With r2SCAN meta-GGA, we obtain for intermetallic AgAuZn14 in Amm2, #38 a nearest-neighbour spacing d(Zn–Zn) of 2.64 Å, a nearest-neighbour Au–Zn distance of 2.71 Å and a nearest-neighbour Ag–Zn distance of 2.75 Å.